First-principles data

compound	space group	case	method	DOS within ~0.4 eV of EF [states/eV per atom]
cubic AsCu3S4	No. 215	Pd replacing Cu (PdCu), 16.7% Pd	DFT (PBEsol)	0.453